Relaxed structures from a DFT study of interstitial Cu at the Cd core of the 30° Shockley partial in CdTe (F-43m)

They can include metastable forms and reference structures, such as a clean host or a free molecule. Learned potentials proposed many of the starting structures, and made any amorphous part.

The defect in the dipole's cell (Cd288CuTe288, charge +1), relaxed in r2SCAN:
577
Lattice="24.8616 -22.7179 1.0841 23.4425 22.7179 -1.3517 0 0 18.5481" pbc="T T T"
Cd 33.177 11.884 -0.664
Te 30.52 10.893 -0.551
Cd 17.085 11.745 -0.552
Te 27.878 7.097 -0.462
Cd 22.481 8.001 -0.454
Cd 30.522 8.076 -0.539
Te 22.477 10.845 -0.49
Cd 25.15 11.805 -0.492
Te 17.125 14.612 -0.546
Te 25.174 14.642 -0.464
Cd 19.819 15.546 -0.471
Cd 27.85 15.617 -0.505
Cd 27.941 4.274 -0.376
Te 19.884 18.4 -0.385
Te 27.897 18.448 -0.419
Cd 22.582 19.37 -0.37
Cd 17.448 0.375 -0.053
Cd 25.513 0.469 -0.14
Cd 33.458 0.473 -0.038
Te 20.358 -4.25 0.129
Cd 31.096 -3.362 0.125
Cd 23.014 -3.311 0.061
Te 17.768 -8.033 0.345
Cd 36.605 -7.133 0.338
Te 36.644 -4.229 0.253
Cd 15.046 -3.244 0.347
Cd 12.419 -7.069 0.616
Cd 39.365 -3.397 0.617
Te 9.74 -8.027 0.733
Te 12.401 -4.276 0.691
Cd 7.136 -3.277 0.85
Te 39.597 -0.513 0.916
Te 47.594 -0.503 0.859
Cd 44.956 0.467 0.928
Te 7.232 -0.446 0.964
Cd 4.598 0.503 1.089
Te 4.868 3.336 1.327
Cd 7.593 4.253 1.338
Cd 39.975 4.397 1.353
Te 7.651 7.108 1.442
Te 39.932 7.189 1.417
Cd 37.244 0.755 1.561
Te 13.115 3.179 1.616
Cd 10.369 7.973 1.554
Cd 34.542 8.157 1.65
Te 34.533 10.955 1.648
Cd 13.069 11.768 1.646
Te 37.271 3.51 1.69
Te 15.759 7.033 1.734
Cd 15.773 4.165 1.782
Te 31.911 7.112 1.763
Cd 18.436 7.97 1.819
Te 18.442 10.829 1.773
Te 26.503 10.869 1.826
Cd 21.122 11.771 1.826
Cd 29.168 11.842 1.772
Te 21.156 14.621 1.848
Te 29.182 14.666 1.806
Te 21.264 3.3 1.932
Te 29.312 3.278 1.939
Te 23.855 7.079 1.871
Cd 26.515 8.038 1.86
Cd 23.839 15.581 1.859
Te 23.897 18.422 1.943
Cd 26.584 19.403 1.907
Cd 13.589 0.306 1.984
Cd 23.922 4.242 1.963
Cd 31.901 4.319 1.993
Te 26.874 -0.494 2.187
Te 34.892 -0.516 2.222
Cd 21.507 0.473 2.172
Cd 29.517 0.45 2.175
Te 18.874 -0.485 2.26
Cd 24.401 -18.443 2.443
Te 24.381 -4.257 2.384
Cd 27.045 -3.33 2.378
Te 21.709 -19.422 2.517
Te 24.466 -15.608 2.528
Cd 27.158 -14.659 2.502
Te 27.173 -11.815 2.525
Cd 29.861 -10.893 2.542
Te 21.783 -8.026 2.544
Te 29.848 -8.039 2.498
Cd 24.454 -7.091 2.487
Te 32.491 -4.275 2.451
Cd 35.177 -3.407 2.521
Cd 19.008 -3.307 2.454
Cd 19.187 -14.607 2.628
Te 35.242 -11.871 2.622
Cd 21.826 -10.851 2.571
Cd 32.536 -7.147 2.557
Te 16.372 -4.284 2.631
Te 19.147 -11.795 2.668
Te 37.95 -8.068 2.669
Cd 16.424 -7.09 2.673
Cd 13.777 -10.84 2.852
Te 13.756 -8.035 2.916
Cd 40.649 -7.173 2.854
Te 40.708 -4.3 2.937
Cd 43.425 -3.376 3.02
Cd 11.124 -3.274 3.036
Cd 8.411 -7.068 3.06
Te 8.44 -4.253 3.149
Te 43.596 -0.524 3.229
Cd 40.994 0.512 3.245
Te 11.187 -0.472 3.333
Cd 8.578 0.536 3.264
Te 3.267 -0.474 3.401
Cd 0.624 0.482 3.455
Te 41.192 3.314 3.642
Te 8.945 3.346 3.664
Cd 38.599 8.136 3.752
Cd 11.715 4.174 3.865
Te 11.698 7.044 3.897
Te 35.909 7.225 3.947
Cd 35.874 4.441 4.022
Cd 14.395 7.944 4.05
Te 14.406 10.822 3.979
Cd 33.177 11.888 3.978
Te 17.209 3.28 4.145
Cd 30.541 8.066 4.094
Te 22.478 10.849 4.148
Te 30.523 10.886 4.078
Cd 17.09 11.754 4.089
Cd 25.151 11.807 4.147
Te 17.127 14.618 4.092
Cd 27.852 15.619 4.131
Te 33.317 3.304 4.217
Cd 19.874 4.22 4.24
Te 19.814 7.067 4.15
Te 27.891 7.085 4.167
Cd 22.485 8.007 4.187
Te 25.175 14.644 4.174
Cd 19.82 15.55 4.168
Te 27.898 18.449 4.215
Te 25.306 3.296 4.288
Cd 27.951 4.256 4.26
Te 19.884 18.403 4.253
Cd 22.582 19.371 4.269
Te 14.903 -0.503 4.495
Te 22.873 -0.481 4.499
Te 30.874 -0.517 4.505
Cd 25.517 0.469 4.495
Cd 33.48 0.492 4.529
Cd 17.522 0.47 4.582
Cd 28.409 -18.443 4.735
Te 28.418 -4.267 4.706
Cd 23.022 -3.311 4.699
Te 25.707 -19.402 4.756
Cd 20.441 -18.43 4.849
Te 28.486 -15.599 4.817
Cd 31.189 -14.677 4.85
Cd 25.834 -10.874 4.844
Te 25.805 -8.034 4.808
Cd 28.482 -7.114 4.811
Te 20.37 -4.259 4.771
Cd 31.091 -3.361 4.756
Te 20.473 -15.606 4.937
Cd 23.158 -14.645 4.854
Te 23.153 -11.814 4.886
Te 31.21 -11.821 4.863
Cd 33.912 -10.931 4.944
Te 33.914 -8.055 4.881
Cd 20.435 -7.081 4.867
Te 36.625 -4.223 4.86
Cd 15.028 -3.278 4.948
Cd 17.809 -10.85 4.997
Te 17.773 -8.039 4.987
Cd 36.597 -7.116 4.968
Te 15.126 -11.779 5.158
Cd 12.422 -7.078 5.253
Cd 39.337 -3.393 5.251
Te 9.738 -8.022 5.372
Te 12.396 -4.276 5.35
Cd 7.14 -3.282 5.479
Te 39.592 -0.51 5.547
Te 47.585 -0.502 5.496
Te 7.248 -0.449 5.589
Cd 44.945 0.467 5.559
Cd 4.613 0.504 5.725
Cd 12.497 0.302 5.832
Te 4.877 3.336 5.965
Cd 7.608 4.247 5.996
Cd 39.969 4.385 5.976
Te 7.656 7.103 6.088
Te 39.935 7.182 6.05
Cd 37.24 0.757 6.214
Te 13.032 3.169 6.184
Cd 10.379 7.953 6.237
Te 37.267 3.511 6.306
Cd 34.532 8.149 6.273
Te 34.535 10.951 6.283
Cd 13.062 11.78 6.284
Cd 15.741 4.07 6.441
Te 15.736 6.969 6.377
Te 31.9 7.12 6.411
Te 18.434 10.809 6.411
Cd 29.171 11.836 6.402
Te 29.18 14.661 6.44
Cd 31.922 4.306 6.507
Te 23.863 7.079 6.505
Cd 18.404 7.944 6.459
Cd 26.526 8.032 6.486
Te 26.505 10.864 6.459
Cd 21.113 11.761 6.465
Te 21.154 14.613 6.485
Cd 23.837 15.577 6.496
Cd 26.587 19.401 6.545
Te 21.272 3.299 6.572
Te 29.307 3.292 6.587
Cd 23.93 4.242 6.596
Te 23.899 18.42 6.581
Te 26.87 -0.493 6.826
Te 34.879 -0.513 6.841
Cd 21.516 0.47 6.805
Cd 29.509 0.468 6.807
Te 18.883 -0.478 6.891
Te 24.381 -4.257 7.026
Cd 27.044 -3.328 7.015
Cd 24.404 -18.443 7.082
Cd 27.159 -14.657 7.138
Te 29.849 -8.038 7.133
Cd 24.453 -7.091 7.125
Te 32.495 -4.272 7.081
Cd 35.184 -3.39 7.138
Cd 18.993 -3.304 7.074
Te 21.715 -19.423 7.158
Te 24.47 -15.607 7.166
Te 27.174 -11.814 7.162
Cd 21.827 -10.851 7.209
Cd 29.861 -10.891 7.177
Te 21.783 -8.026 7.187
Cd 32.535 -7.139 7.186
Cd 19.185 -14.609 7.264
Te 35.245 -11.885 7.273
Te 19.149 -11.797 7.308
Te 37.945 -8.059 7.302
Cd 16.424 -7.074 7.302
Te 16.359 -4.272 7.261
Cd 13.775 -10.835 7.488
Cd 40.644 -7.167 7.49
Te 13.759 -8.031 7.555
Te 40.7 -4.295 7.566
Cd 8.407 -7.07 7.701
Cd 43.418 -3.373 7.654
Cd 11.085 -3.214 7.668
Te 8.426 -4.257 7.789
Te 43.592 -0.522 7.865
Cd 8.645 0.43 7.903
Cd 40.989 0.512 7.868
Te 3.27 -0.475 8.031
Cd 0.625 0.481 8.086
Te 11.233 -0.484 8.16
Te 8.928 3.284 8.313
Te 41.191 3.313 8.275
Cd 38.593 8.134 8.375
Cd 11.701 4.032 8.524
Cd 35.851 4.435 8.619
Te 11.706 6.95 8.551
Te 35.905 7.224 8.575
Te 14.399 10.816 8.611
Cd 33.178 11.884 8.611
Cd 14.376 7.936 8.673
Cd 30.532 8.078 8.727
Te 30.519 10.896 8.717
Cd 17.085 11.748 8.721
Te 17.124 14.614 8.724
Te 17.199 3.229 8.789
Te 33.287 3.321 8.818
Te 19.812 7.055 8.781
Te 27.885 7.09 8.807
Cd 22.484 7.998 8.817
Te 22.479 10.843 8.782
Cd 25.153 11.802 8.779
Te 25.175 14.64 8.809
Cd 19.817 15.548 8.802
Cd 27.852 15.616 8.766
Te 25.298 3.296 8.928
Cd 19.849 4.204 8.868
Cd 27.939 4.262 8.893
Te 19.881 18.402 8.885
Te 27.898 18.447 8.854
Cd 22.579 19.371 8.903
Te 14.866 -0.555 8.963
Te 22.865 -0.482 9.142
Te 30.873 -0.512 9.134
Cd 25.509 0.468 9.131
Cd 33.475 0.517 9.128
Cd 17.449 0.375 9.222
Te 28.42 -4.267 9.342
Cd 23.013 -3.312 9.336
Te 25.706 -19.403 9.397
Cd 28.408 -18.444 9.369
Te 25.807 -8.035 9.445
Cd 28.484 -7.114 9.445
Te 20.357 -4.25 9.403
Cd 31.092 -3.354 9.378
Cd 20.438 -18.432 9.484
Te 28.482 -15.599 9.455
Cd 31.181 -14.671 9.483
Cd 23.16 -14.647 9.491
Te 23.155 -11.815 9.523
Te 31.208 -11.816 9.5
Cd 25.836 -10.874 9.481
Te 33.912 -8.043 9.515
Cd 20.43 -7.072 9.505
Te 36.62 -4.216 9.492
Te 20.475 -15.607 9.572
Cd 33.906 -10.914 9.573
Cd 17.806 -10.844 9.631
Te 17.767 -8.032 9.62
Cd 36.597 -7.11 9.603
Cd 15.047 -3.243 9.622
Te 15.125 -11.779 9.793
Cd 12.42 -7.068 9.891
Cd 39.332 -3.396 9.882
Te 9.741 -8.026 10.007
Te 12.402 -4.276 9.966
Cd 7.137 -3.276 10.124
Te 47.588 -0.501 10.131
Te 39.586 -0.51 10.176
Te 7.232 -0.446 10.238
Cd 44.949 0.467 10.189
Cd 4.599 0.503 10.363
Te 4.869 3.336 10.603
Cd 7.593 4.254 10.613
Cd 39.956 4.391 10.594
Te 7.652 7.109 10.718
Te 39.933 7.186 10.678
Cd 37.234 0.763 10.83
Cd 10.37 7.976 10.83
Te 13.117 3.179 10.89
Te 37.254 3.516 10.92
Cd 34.533 8.148 10.895
Te 34.534 10.95 10.92
Cd 13.066 11.78 10.92
Te 15.761 7.034 11.008
Te 31.895 7.137 11.045
Te 18.444 10.83 11.046
Cd 29.169 11.844 11.04
Cd 15.775 4.165 11.057
Cd 31.896 4.326 11.086
Te 23.857 7.079 11.144
Cd 18.439 7.97 11.091
Cd 26.518 8.036 11.122
Te 26.505 10.868 11.098
Cd 21.124 11.771 11.099
Te 21.157 14.621 11.12
Te 29.182 14.669 11.079
Cd 23.841 15.58 11.131
Te 21.263 3.299 11.206
Te 29.293 3.295 11.222
Cd 23.922 4.241 11.234
Te 23.897 18.422 11.215
Cd 26.584 19.402 11.18
Cd 13.59 0.307 11.259
Cd 21.507 0.473 11.447
Cd 29.503 0.471 11.425
Te 18.874 -0.486 11.535
Te 26.867 -0.494 11.46
Te 34.871 -0.503 11.456
Cd 27.045 -3.328 11.649
Cd 24.398 -18.444 11.722
Te 24.381 -4.257 11.659
Te 32.49 -4.274 11.711
Cd 19.008 -3.308 11.729
Te 21.706 -19.423 11.8
Te 24.467 -15.608 11.807
Cd 27.158 -14.659 11.778
Te 27.173 -11.815 11.801
Cd 21.826 -10.852 11.843
Cd 29.861 -10.892 11.816
Te 21.783 -8.027 11.819
Te 29.848 -8.038 11.771
Cd 24.454 -7.091 11.76
Cd 32.535 -7.144 11.825
Cd 35.17 -3.379 11.759
Cd 19.185 -14.608 11.895
Te 35.243 -11.868 11.899
Te 19.148 -11.796 11.941
Te 37.944 -8.053 11.938
Cd 16.424 -7.09 11.947
Te 16.372 -4.284 11.906
Cd 13.775 -10.84 12.123
Cd 40.647 -7.173 12.124
Te 13.757 -8.036 12.191
Te 40.702 -4.299 12.196
Cd 8.412 -7.067 12.333
Cd 43.421 -3.376 12.289
Cd 11.125 -3.273 12.311
Te 8.441 -4.252 12.423
Te 43.598 -0.523 12.499
Cd 8.578 0.537 12.538
Cd 40.997 0.51 12.476
Te 11.187 -0.471 12.607
Te 3.265 -0.474 12.674
Cd 0.621 0.481 12.726
Te 8.946 3.346 12.938
Te 41.158 3.31 12.908
Cd 38.594 8.131 12.999
Cd 11.717 4.175 13.139
Cd 35.827 4.44 13.209
Te 11.699 7.045 13.171
Te 35.904 7.223 13.207
Te 14.407 10.827 13.25
Cd 33.179 11.889 13.244
Cd 14.396 7.947 13.323
Te 17.21 3.28 13.419
Te 33.259 3.351 13.421
Te 19.815 7.068 13.424
Te 27.882 7.095 13.445
Cd 30.525 8.085 13.36
Te 22.48 10.85 13.421
Te 30.519 10.902 13.355
Cd 17.092 11.754 13.361
Cd 25.153 11.807 13.418
Te 17.126 14.619 13.363
Te 25.175 14.644 13.447
Cd 19.821 15.548 13.44
Cd 27.852 15.618 13.405
Cd 19.876 4.22 13.515
Cd 27.937 4.268 13.529
Cd 22.487 8.006 13.458
Te 19.883 18.402 13.521
Te 27.898 18.449 13.489
Cd 22.582 19.37 13.541
Te 25.298 3.297 13.566
Cd 33.445 0.555 13.695
Te 14.903 -0.502 13.77
Te 22.872 -0.482 13.776
Te 30.865 -0.506 13.764
Cd 25.515 0.47 13.767
Cd 17.523 0.47 13.857
Te 25.707 -19.403 14.033
Cd 28.408 -18.442 14.01
Te 20.37 -4.261 14.046
Te 28.422 -4.264 13.98
Cd 23.022 -3.312 13.973
Cd 31.093 -3.349 14
Cd 20.419 -18.434 14.122
Te 28.487 -15.597 14.094
Cd 31.19 -14.674 14.125
Cd 23.15 -14.649 14.129
Te 31.212 -11.817 14.138
Cd 25.831 -10.874 14.118
Te 25.806 -8.034 14.083
Cd 20.435 -7.083 14.142
Cd 28.482 -7.112 14.082
Te 36.615 -4.19 14.127
Te 20.462 -15.61 14.21
Te 23.149 -11.816 14.16
Cd 33.913 -10.924 14.218
Te 33.915 -8.044 14.155
Cd 36.597 -7.1 14.236
Cd 15.029 -3.277 14.223
Cd 17.809 -10.853 14.269
Te 17.772 -8.042 14.261
Te 15.125 -11.785 14.43
Cd 12.422 -7.076 14.526
Cd 39.344 -3.428 14.522
Te 9.739 -8.02 14.645
Te 12.397 -4.275 14.625
Cd 7.14 -3.281 14.753
Te 39.659 -0.538 14.823
Te 47.585 -0.501 14.769
Cd 44.946 0.468 14.828
Te 7.247 -0.449 14.862
Cd 4.611 0.504 14.997
Cd 12.497 0.302 15.106
Te 4.879 3.336 15.238
Cd 7.609 4.249 15.27
Cd 39.991 4.368 15.263
Te 39.899 7.158 15.318
Cd 37.316 0.684 15.436
Te 7.657 7.105 15.362
Te 13.032 3.169 15.458
Cd 10.38 7.955 15.511
Cd 34.525 8.156 15.514
Te 37.157 3.475 15.58
Te 15.737 6.97 15.649
Te 34.535 10.955 15.555
Cd 13.063 11.782 15.554
Cd 15.742 4.071 15.714
Cd 31.891 4.343 15.702
Te 31.892 7.145 15.684
Cd 18.405 7.945 15.732
Te 18.434 10.81 15.684
Te 26.504 10.87 15.736
Cd 21.114 11.761 15.738
Cd 29.169 11.84 15.682
Te 29.179 14.664 15.718
Te 21.272 3.299 15.849
Te 23.859 7.08 15.782
Cd 26.518 8.039 15.761
Te 21.154 14.613 15.758
Cd 23.837 15.578 15.769
Cd 26.587 19.401 15.818
Te 29.299 3.301 15.862
Cd 23.928 4.243 15.876
Te 23.898 18.42 15.853
Te 26.873 -0.491 16.1
Te 34.85 -0.467 16.059
Cd 21.516 0.47 16.08
Cd 29.507 0.479 16.059
Te 18.883 -0.479 16.166
Te 24.383 -4.258 16.3
Cd 18.993 -3.305 16.348
Cd 27.046 -3.327 16.288
Te 21.703 -19.422 16.429
Cd 24.396 -18.443 16.355
Te 24.466 -15.607 16.44
Cd 27.157 -14.655 16.412
Te 27.175 -11.811 16.436
Te 29.853 -8.029 16.407
Cd 24.451 -7.093 16.399
Te 32.492 -4.246 16.352
Cd 19.161 -14.628 16.536
Te 35.245 -11.881 16.547
Cd 21.818 -10.86 16.483
Cd 29.863 -10.885 16.45
Te 21.781 -8.033 16.461
Cd 32.537 -7.128 16.458
Te 16.359 -4.273 16.535
Cd 35.205 -3.518 16.461
Te 19.139 -11.813 16.581
Te 37.944 -8.053 16.569
Cd 16.425 -7.075 16.576
Cu 35.157 2.062 16.742
Cd 13.777 -10.835 16.758
Te 13.759 -8.032 16.829
Cd 40.648 -7.178 16.766
Te 40.708 -4.303 16.842
Cd 43.428 -3.38 16.928
Cd 11.085 -3.214 16.942
Cd 8.407 -7.069 16.974
Te 8.425 -4.257 17.063
Te 43.612 -0.528 17.144
Cd 8.644 0.43 17.177
Cd 41.015 0.5 17.172
Te 3.27 -0.475 17.304
Te 11.232 -0.484 17.434
Cd 0.625 0.481 17.36
Te 8.928 3.284 17.586
Te 41.173 3.305 17.562
Cd 38.608 8.137 17.662
Cd 11.701 4.031 17.798
Te 11.707 6.95 17.823
Te 35.898 7.263 17.844
Cd 14.376 7.935 17.945
Te 14.4 10.815 17.88
Cd 35.87 4.516 18.018
Te 17.198 3.229 18.063
Te 33.272 3.326 18.057
Cd 19.847 4.205 18.143
Te 19.81 7.056 18.055
Te 14.865 -0.555 18.237
Te 25.304 3.297 18.207
Te 22.869 -0.48 18.416
Te 30.868 -0.513 18.399
Cd 28.407 -18.444 18.64
Te 28.423 -4.264 18.617
Te 25.705 -19.403 18.665
Te 28.482 -15.598 18.727
Te 25.808 -8.034 18.719
Cd 28.485 -7.113 18.722
Cd 20.431 -18.432 18.757
Te 20.462 -15.609 18.845
Cd 31.181 -14.67 18.756
Cd 23.151 -14.649 18.763
Te 23.152 -11.817 18.796
Te 31.208 -11.814 18.773
Cd 25.833 -10.875 18.755
Cd 33.906 -10.911 18.847
Te 33.911 -8.037 18.788
Cd 20.43 -7.073 18.778
Cd 17.808 -10.845 18.906
Te 15.125 -11.779 19.066
